Task: estimate the RPBE result for the (001) surface of La3Ga4 (Immm) (remark: on (001), with the saddle 0.27 eV below the gas).
Answer: RPBE energy barrier for dissociative chemisorption of H2O(g) 0.00 eV

Q: What does RPBE give for the (105) facet of ThSi2-type YSi2 (I41/amd) (remark: on (105), O next to Y, H to Si and Y)?
A: The RPBE energy barrier for dissociative chemisorption of H2O(g) is 0.11 eV, the DFT-RPBE H2O dissociation barrier relative to the adsorbed molecule is 0.67 eV and the RPBE transition-state energy for H2O dissociation is 0.11 eV.

Q: What does RPBE give for the (10-12) facet of Hf2YN3 (P-3m1) (remark: on (10−12), with the saddle 0.32 eV below the gas)?
A: The RPBE energy barrier for dissociative chemisorption of H2O(g) is 0.00 eV.

Q: What does RPBE give for the (112) facet of Sn3Cd3Sm2 (Pmmm) (remark: on (112), O next to Sm, H to Sm and Sn)?
A: The RPBE energy barrier for dissociative chemisorption of H2O(g) is 0.14 eV, the DFT-RPBE H2O dissociation barrier relative to the adsorbed molecule is 0.70 eV, the RPBE transition-state energy for H2O dissociation is 0.144 eV and the dissociative chemisorption energy of H2O with fragments on neighbouring sites at the RPBE level is -0.59 eV.

Q: What does RPBE give for the (001) surface of HfNbSn (I4/mmm) (remark: on (001), O next to Hf, H to Hf and Sn)?
A: The RPBE energy barrier for dissociative chemisorption of H2O(g) is 0.37 eV, the DFT-RPBE H2O dissociation barrier relative to the adsorbed molecule is 0.88 eV and the RPBE transition-state energy for H2O dissociation is 0.368 eV.

Task: estimate the RPBE result for the (11-21) facet of CoCrAs (P-62m) (remark: on the CoAs side of (11−21), with the saddle 0.02 eV below the gas).
Answer: RPBE energy barrier for dissociative chemisorption of H2O(g) 0.00 eV

Q: What does RPBE give for the (301) surface of Ni5Cu4 (I4/mmm) (remark: on (301), next to Ni)?
A: The RPBE energy barrier for dissociative chemisorption of H2O(g) is 0.81 eV and the RPBE transition-state energy for H2O dissociation is 0.81 eV.

Q: What does RPBE give for the (111) facet of Ru2YB2 (Fddd) (remark: on (111), with the saddle 0.45 eV below the gas)?
A: The RPBE energy barrier for dissociative chemisorption of H2O(g) is 0.00 eV.

Task: estimate the RPBE result for the (010) facet of NiP (Pbca) (remark: on (010), next to P).
Answer: RPBE energy barrier for dissociative chemisorption of H2O(g) 0.91 eV, RPBE transition-state energy for H2O dissociation 0.91 eV and dissociative chemisorption energy of H2O with fragments on neighbouring sites at the RPBE level -0.11 eV

Q: What does RPBE give for the (11-20) facet of Hg2Mg7 (P-3m1) (remark: on (11−20), O nearest to Mg, H to Hg)?
A: The RPBE energy barrier for dissociative chemisorption of H2O(g) is 0.16 eV, the DFT-RPBE H2O dissociation barrier relative to the adsorbed molecule is 0.53 eV and the RPBE transition-state energy for H2O dissociation is 0.16 eV.

Task: estimate the RPBE result for the (100) facet of cubic ZrC (remark: on (100), O next to Zr, H to C and Zr).
Answer: RPBE energy barrier for dissociative chemisorption of H2O(g) 0.01 eV, DFT-RPBE H2O dissociation barrier relative to the adsorbed molecule 0.35 eV and RPBE transition-state energy for H2O dissociation 0.01 eV

Task: estimate the RPBE result for the (111) facet of Cu3Au-type Pt3Ti (remark: on (111), with the saddle 0.02 eV below the gas).
Answer: RPBE energy barrier for dissociative chemisorption of H2O(g) 0.00 eV

Q: What does RPBE give for the (0001) facet of IrCa2Si (R3m) (remark: on (0001), with the saddle 0.28 eV below the gas)?
A: The RPBE energy barrier for dissociative chemisorption of H2O(g) is 0.00 eV.

Q: What does RPBE give for the (11-21) facet of SnCoZr (P-62m) (remark: on the ZrCo side of (11−21), with the saddle 0.15 eV below the gas)?
A: The RPBE energy barrier for dissociative chemisorption of H2O(g) is 0.00 eV.

Q: What does RPBE give for the (010) facet of TiGeSi (Cmcm) (remark: on (010), O next to Ge, H to Ge and Ti)?
A: The RPBE energy barrier for dissociative chemisorption of H2O(g) is 1.15 eV, the DFT-RPBE H2O dissociation barrier relative to the adsorbed molecule is 1.21 eV and the RPBE transition-state energy for H2O dissociation is 1.146 eV.

Task: estimate the RPBE result for the (101) surface of HfMnSi (Pnma) (remark: on (101), with the saddle 0.45 eV below the gas).
Answer: RPBE energy barrier for dissociative chemisorption of H2O(g) 0.00 eV

Q: What does RPBE give for the (10-14) facet of Ti2CN (R-3m) (remark: on (10−14), O next to Ti, H to C and Ti)?
A: The RPBE energy barrier for dissociative chemisorption of H2O(g) is 0.22 eV, the DFT-RPBE H2O dissociation barrier relative to the adsorbed molecule is 0.51 eV and the RPBE transition-state energy for H2O dissociation is 0.221 eV.

Task: estimate the RPBE result for the (121) facet of AuPd4 (I4/m) (remark: on (121), next to Pd).
Answer: RPBE energy barrier for dissociative chemisorption of H2O(g) 1.10 eV, RPBE transition-state energy for H2O dissociation 1.10 eV and dissociative chemisorption energy of H2O with fragments on neighbouring sites at the RPBE level 0.54 eV

Q: What does RPBE give for the (110) facet of CsCl-type ZnY (remark: on (110), with the saddle 0.29 eV below the gas)?
A: The RPBE energy barrier for dissociative chemisorption of H2O(g) is 0.00 eV.

Q: What does RPBE give for the (001) facet of Fe5GeB2 (I4/mcm) (remark: on (001), next to Fe)?
A: The RPBE energy barrier for dissociative chemisorption of H2O(g) is 0.76 eV, the RPBE transition-state energy for H2O dissociation is 0.76 eV and the dissociative chemisorption energy of H2O with fragments on neighbouring sites at the RPBE level is 0.09 eV.

Task: estimate the RPBE result for the (0001) facet of Cu4BaGe2 (R-3m) (remark: on (0001), with the saddle 0.30 eV below the gas).
Answer: RPBE energy barrier for dissociative chemisorption of H2O(g) 0.00 eV

Task: estimate the RPBE result for the (10-10) facet of Ti3InN2 (P63/mmc) (remark: on (10−10), next to Ti).
Answer: RPBE energy barrier for dissociative chemisorption of H2O(g) 0.01 eV, DFT-RPBE H2O dissociation barrier relative to the adsorbed molecule 0.49 eV, RPBE transition-state energy for H2O dissociation 0.006 eV and dissociative chemisorption energy of H2O with fragments on neighbouring sites at the RPBE level -1.31 eV

Task: estimate the RPBE result for the (101) facet of L10 PtMn (remark: on (101), O next to Mn, H to Pt).
Answer: RPBE energy barrier for dissociative chemisorption of H2O(g) 0.38 eV, DFT-RPBE H2O dissociation barrier relative to the adsorbed molecule 0.60 eV, RPBE transition-state energy for H2O dissociation 0.38 eV and dissociative chemisorption energy of H2O with fragments on neighbouring sites at the RPBE level -0.46 eV

Q: What does RPBE give for the (01-18) facet of WTi3C4 (R-3m) (remark: on (01−18), O next to Ti, H to C and Ti)?
A: The RPBE energy barrier for dissociative chemisorption of H2O(g) is 0.18 eV, the DFT-RPBE H2O dissociation barrier relative to the adsorbed molecule is 0.48 eV and the RPBE transition-state energy for H2O dissociation is 0.175 eV.

Task: estimate the RPBE result for the (110) facet of Hf3Sb (I-4) (remark: on (110), with the saddle 0.46 eV below the gas).
Answer: RPBE energy barrier for dissociative chemisorption of H2O(g) 0.00 eV

Q: What does RPBE give for the (112) facet of Bi3In3La2 (Pmmm) (remark: on (112), O next to La, H to Bi and La)?
A: The RPBE energy barrier for dissociative chemisorption of H2O(g) is 0.40 eV, the DFT-RPBE H2O dissociation barrier relative to the adsorbed molecule is 0.90 eV, the RPBE transition-state energy for H2O dissociation is 0.404 eV and the dissociative chemisorption energy of H2O with fragments on neighbouring sites at the RPBE level is -0.13 eV.

Q: What does RPBE give for the (0001) surface of W6Fe7 (R-3m) (remark: on the W side of (0001))?
A: The RPBE energy barrier for dissociative chemisorption of H2O(g) is 0.00 eV.

Task: estimate the RPBE result for the (001) facet of La5Te7 (C2/m) (remark: on the first side of (001), O next to La, H to La and Te).
Answer: RPBE energy barrier for dissociative chemisorption of H2O(g) 0.23 eV, DFT-RPBE H2O dissociation barrier relative to the adsorbed molecule 0.94 eV, RPBE transition-state energy for H2O dissociation 0.235 eV and dissociative chemisorption energy of H2O with fragments on neighbouring sites at the RPBE level -0.13 eV